formula  symmetry  case  method  result
L10 NbIr  -  Cd at the Ir position, 1 out of 16  r2SCAN  cell parameter a 2.865 Å; length of lattice vector c 3.897 Å; mean distance between the dopant and its 12 nearest neighbours 2.899 Å; atomic volume change ΔΩ/Ω$_0$ 0.972 %
orthorhombic SiS$_2$  Ibam  Fe at the Si position, 1 out of 16  r2SCAN+rVV10  cell parameter a 5.421 Å; lattice parameter b 9.734 Å; length of lattice vector c 5.532 Å; mean distance between the dopant and its 4 nearest neighbours 2.199 Å; atomic volume change ΔΩ/Ω$_0$ -0.007 %
1T-NbS$_2$  -  Mg at the Nb position, 11.1% Mg substitution  r2SCAN+D3(BJ)  cell parameter a 3.415 Å; length of lattice vector c 5.838 Å; mean distance between the dopant and its 6 nearest neighbours 2.529 Å; atomic volume change ΔΩ/Ω$_0$ 2.076 %
ordered LaRh$_2$Ge$_{1.5}$Si$_{0.5}$  P$\bar{4}$m2  Au at the Rh position (site 1 of 3), 1 out of 16  r2SCAN  cell parameter a 4.265 Å; length of lattice vector c 10.16 Å; mean distance between the dopant and its 4 nearest neighbours 2.617 Å; atomic volume change ΔΩ/Ω$_0$ 0.661 %
Zr$_2$C  P$\bar{3}$m1  -  r2SCAN  cell parameter a 3.331 Å; length of lattice vector c 5.453 Å; crystallographic density D$_x$ 6.161 g/cm^3; mean nearest-neighbour (NN) spacing 2.303 Å; avg. distance from Zr to its 3 NNs 2.303 Å
zircon-type HfSiO$_4$  -  Ag at the Hf position, 1 out of 6  r2SCAN  cell parameter a 6.559 Å; length of lattice vector c 6.027 Å; mean distance between the dopant and its 8 nearest neighbours 2.297 Å; atomic volume change ΔΩ/Ω$_0$ 1.134 %
YAu3  Pmmn  Zn substituting for Au (site 1 of 2), 1 in 24  r2SCAN  cell parameter a 4.997 Å; lattice parameter b 6.234 Å; length of lattice vector c 5.085 Å; mean distance between the dopant and its 12 nearest neighbours 3.022 Å; atomic volume change ΔΩ/Ω$_0$ -0.190 %
Nb$_9$Mo$_7$  Pm$\bar{3}$m  -  r2SCAN  cell parameter a 6.455 Å